PBE run on CoPd (R-3m), (11-20) surface, 6.7 Å film finished: electronic DOS in a window of about ±0.2 eV centered on the Fermi energy = 1.340 states/eV per atom, degree of spin polarisation around E_F = -66.60 %, maximum local spin moment = 2.011 μB
PBEsol run on Hf2ZrCN2 (I4mm), (110) surface, 4.5 Å film (remark: doubtful) finished: electronic DOS in a window of about ±0.2 eV centered on the Fermi energy = 0.416 states/eV per atom
LDA run on KZn2Ga2(100) surface (P4/nmm, No. 129), 8.9 Å thick film finished: electronic DOS in a window of about ±0.2 eV centered on the Fermi energy = 0.387 states/eV per atom
revPBE run on CoNi2Si6 (P-3m1, No. 164) finished: electronic DOS in a window of about ±0.2 eV centered on the Fermi energy = 0.201 states/eV per atom
PBE run on ZrMoN2(11-20) surface (P-6m2, No. 187), 6.0 Å thick film finished: electronic DOS in a window of about ±0.2 eV centered on the Fermi energy = 0.885 states/eV per atom
PBE run on RuPtAuCu (Pmm2) finished: electronic DOS in a window of about ±0.2 eV centered on the Fermi energy = 1.093 states/eV per atom, Fermi-surface average of v_F = 2.460 10⁵ m/s, degree of spin polarisation around E_F = 9.45 %, maximum local spin moment = 0.486 μB
PBE run on rock-salt HfN(001) surface, 6.8 Å thick film finished: electronic DOS in a window of about ±0.2 eV centered on the Fermi energy = 0.305 states/eV per atom
PBE run on TaSiC2(11-20) surface (R3m, No. 160), 9.6 Å thick film finished: electronic DOS in a window of about ±0.2 eV centered on the Fermi energy = 0.250 states/eV per atom
PBE run on RuNiAl2 (P4/mmm, No. 123) finished: electronic DOS in a window of about ±0.2 eV centered on the Fermi energy = 0.349 states/eV per atom, Fermi-surface average of v_F = 5.321 10⁵ m/s, Voigt–Reuss–Hill shear modulus = 101.0 GPa, aggregate Young's modulus Y (VRH) = 254.2 GPa, elastic stiffness coefficient c11 = 280.9 GPa, elastic stiffness coefficient c12 = 126.5 GPa
PBEsol run on TiPt, (100)-oriented film, thickness ≈ 9 Å finished: electronic DOS in a window of about ±0.2 eV centered on the Fermi energy = 1.229 states/eV per atom
PBEsol run on NiAs-type CrSb(10-10) surface, 10.3 Å thick film finished: electronic DOS in a window of about ±0.2 eV centered on the Fermi energy = 0.528 states/eV per atom, degree of spin polarisation around E_F = 39.30 %, maximum local spin moment = 2.999 μB
LDA run on Co2NiSi6(10-10) surface (P-3m1, No. 164), 6.5 Å thick film finished: electronic DOS in a window of about ±0.2 eV centered on the Fermi energy = 0.501 states/eV per atom